With hybrid DFT (HSE06), we obtain for Y6Co4NiPd [I4/mmm, tetragonal] a N(E) within ~0.4 eV of E_F of 0.440 states/eV per atom, a spin polarization around the Fermi energy of 16.37 %, a largest single-site spin moment (m_max) of 1.585 μB and an enthalpy of mixing ΔH_mix from the P4/mmm end members Y3Co2Ni and Y3Co2Pd of 6.388 meV atom⁻¹.

With hybrid DFT (HSE06), we obtain for NbRhPtZn [F222, orthorhombic] a N(E) within ~0.4 eV of E_F of 0.288 states/eV per atom.

With DFT (r2SCAN), we obtain for MoWPt8 [P4/m, tetragonal] a N(E) within ~0.4 eV of E_F of 0.824 states/eV per atom, an ω_max(Γ) of the simulation cell of 189.7 cm⁻¹ and an enthalpy of mixing ΔH_mix from the I4/m end members MoPt4 and WPt4 of -0.090 meV atom⁻¹.

With hybrid DFT (HSE06), we obtain for Sr3ZnCuO5 [Imm2, orthorhombic] a N(E) within ~0.4 eV of E_F of 0.053 states/eV per atom.